Calculated properties

Within r2SCAN+rVV10, the band of the bend of OH bonded to Si (mixed with the Si-O stretch of OH bonded to Si; the lower in wavenumber of 2 such; 3 modes per cell) at the reacting site after the step O-H* + HfCl4 → O-HfCl3* + HCl on amorphous SiO2 with 4.1 OH per nm² (1.5 nm² cell) (remark: not checked against measurements; one small patch, and a learned potential made the glass; the product may have lower forms) is found to have an infrared intensity I⊥ (per cell, field perpendicular to the surface plane) of 35 km/mol.